DFT results

| compound | case | theory | remark | IR intensity per cell with the field normal to the surface [km/mol] |
|---|---|---|---|---|
| alpha-cristobalite SiO₂ (101) surface carrying 4.9 × 10¹⁴ single silanols/cm² | band of the Si-O stretch of OH bonded to Hf and Si (mixed with the motion of the slab's own bonds; one mode per cell) at the reacting site after the step Hf-O-H* + HfCl4 → Hf-O-HfCl3* + HCl (earlier: HfCl4 binds at O-H and loses Cl as HCl, then H2O replaces the grafted group's Cl with OH, releasing HCl (three times)), 1.6 nm² cell | r²SCAN+rVV10 | not checked against measurements; the product may have lower forms; less sure, as it couples to atoms that were held | 8.2 |
| clean Si(001)-2×1 | band of the antisymmetric N-H stretch of NH2 bonded to Si (one mode per cell) at the reacting site after the step NH3(g) → NH2* + H* (at the two atoms of one dimer (bare Si and bare Si)), 2.4 nm² cell | rev-vdW-DF2 | not checked against measurements; the product may have lower forms | 0.0 |